## hydrogenated a-C containing 36 atom % H (C$_{96}$H$_{54}$ supercell), one H2O molecule, at one cell's bottleneck, in a ring of 21 C atoms, centred 1.31 Å from the nearest atom of the undisturbed glass, closest contact H to C 1.73 Å, at the transition state
r2SCAN+rVV10 results
remark: the glass is a bond-switching model; for the intact gas, which may also react with the glass
maximum guest harmonic frequency in the frozen-host approximation: 3720 cm^-1
2nd highest harmonic frequency of the guest (host atoms fixed): 3620 cm^-1
3rd highest guest harmonic frequency in the frozen-host approximation: 1560 cm^-1
harmonic wavenumber ν̃ of the 4th highest guest mode in a rigid glass matrix: 510 cm^-1
harmonic wavenumber ν̃ of the 5th highest guest mode in a rigid glass matrix: 440 cm^-1
harmonic wavenumber ν̃ of the 6th highest guest mode in a rigid glass matrix: 320 cm^-1